| compound | system | method | remark | result |
|---|---|---|---|---|
| isolated slab with 2 metal-atom layers built from bulk P42/nmc Hf0.5Zr0.5O2 in the (101) orientation | indexing cell: 3.6 × 3.6 × 5.2 Å, cation order: alternating Hf/Zr planes, adsorbates: none | r2SCAN+rVV10 | not checked against measurements; the k-mesh can miss a band edge | IE (higher-E_vac face) 7.17 eV; IP (surface with the lower vacuum level) 7.13 eV; electron affinity referenced to the higher of the slab's two vacuum levels 2.70 eV; electron affinity χ at the face with the lower vacuum level 2.66 eV; theoretical bandgap (counting any surface states) 4.5 eV |
| substrate-free HfO2 film with a thickness of 12 cation layers, cut parallel to the (001) plane of the polar Pca21 crystal | polarization along c, per 26 Å² cell: 2 H2O on each side, 1 H⁺ removed from the positive side and added to the negative side | r2SCAN+rVV10 | the same calculation in HSE06 missed its lab check; sensitive to the arrangement of H; the k-mesh can miss a band edge | E_vac − E_VBM(bulk) at the positive polar surface 6.34 eV; ionisation energy from the bulk band edge (polarisation's negative face) 5.03 eV |